Computed values

[r2SCAN on HSE06 geometries] alpha-Al2O3 (space group R-3c), pair made of nitrogen incorporated on the oxygen sublattice and nitrogen incorporated on the oxygen sublattice, charge +2, spin 1, about C1 symmetry, nucleus: Al with 5 O at 1.84 to 1.97 Å and 1 N at 2.05 Å, 2.05 Å from the atom with the most spin (remark: the isotropic part lacks core polarization): isotropic ²⁷Al hyperfine coupling a = 21.3 MHz, axial ²⁷Al hyperfine coupling b (A∥ = a + 2b) = 3.64 MHz
[PBEsol on HSE06 geometries] 2H-AlN, arsenic incorporated on the aluminum sublattice, charge -1, spin 1/2, about Cs symmetry, nucleus: Al with 4 N at 1.89 to 1.90 Å, 2.81 Å from the atom with the most spin, mean of 2 alike (remark: this charge is never the stable one; the isotropic part lacks core polarization): isotropic ²⁷Al hyperfine coupling a = 4.60 MHz, axial ²⁷Al hyperfine coupling b (A∥ = a + 2b) = 2.24 MHz